Simulation summary

When an isolated Cu impurity in BW2 (I4/mcm) is calculated with DFT-r2SCAN, the E_sol(Cu) is 1.17 eV, the E_sol(Cu) at the solubility limit is 1.17 eV, the volume change per Cu solute atom is -3.0 Å3 and the heat of solution at saturation minus that from the element is 0.00 eV.
When an isolated Cu impurity in C3NTa4 (Pm-3m) is calculated with DFT-r2SCAN, the E_sol(Cu) is 1.36 eV, the E_sol(Cu) at the solubility limit is 1.36 eV, the volume change per Cu solute atom is -0.8 Å3 and the heat of solution at saturation minus that from the element is 0.00 eV.
When an isolated Cu impurity in TiW4 (I4/mmm) is calculated with DFT-r2SCAN, the E_sol(Cu) is 0.88 eV, the E_sol(Cu) at the solubility limit is 1.23 eV, the volume change per Cu solute atom is -2.2 Å3 and the heat of solution at saturation minus that from the element is 0.35 eV.
When an isolated Cu impurity in C2CoU (P4/nmm) is calculated with DFT-r2SCAN, the E_sol(Cu) is 0.79 eV, the E_sol(Cu) at the solubility limit is 0.79 eV, the volume change per Cu solute atom is 3.4 Å3 and the heat of solution at saturation minus that from the element is 0.00 eV.